Within ωB97M-V/SMD//B3LYP-D4 with no outer waters, the aqueous [Ru(C$_3$H$_4$N$_2$)$_2$(H$_2$O)$_4$]³⁺ ion (octahedral, doublet, ligand bound by 2 ring N, protonated at ring N ×2; ligand, in any protonation state: pyrazole) is found to have a Wiberg bond order from Ru to the ligand's ring N of 0.56, a lowest Wiberg bond order from Ru to water of 0.32 and a highest Wiberg bond order from Ru to water of 0.33.